Computed values

| formula | space group | method | remark | formation energy [eV per atom] |
|---|---|---|---|---|
| InGaSe2 | Cm | PBEsol+D3(BJ) | doubtful: it relaxed to a cell whose proportions differ from the given one's by over 8% | -0.48 |
| Sr2CrO4Cl | Pbcm | PW91 | doubtful: it includes the strain energy of another functional's geometry | -2.73 |
| Ga3Al3As3Sb2P | P31m | r2SCAN+D3(BJ) | - | -0.41 |
| O3-type NaCoO2 | - | DFT (PBE) | doubtful: it includes the strain energy of another functional's geometry | -1.30 |
| Sr4H3F5 | P-43m | r2SCAN meta-GGA | - | -2.90 |
| LaLuRh6B4 | P6/mmm | LAK | doubtful: it includes the strain energy of another functional's geometry | -0.66 |
| IrSn4 | Ccce | DFT (PBE) | - | -0.18 |
| ZrCuSiAs | P4/nmm | r2SCAN meta-GGA | doubtful: it includes the strain energy of another functional's geometry | -0.68 |
| Ba4Hf2ZrPbO12 | I4/mmm | SevenNet-l3i5+D3(BJ) (machine-learned potential) | - | -3.02 |
| SnSiGe2 | P3m1 | DFT (PBEsol) | - | 0.10 |
| CSi3 | R3m | DFT (PBE) | doubtful: it includes the strain energy of another functional's geometry | 0.30 |
| HfZrTiWSi8 | P2 | SCAN | doubtful: it includes the strain energy of another functional's geometry | -0.39 |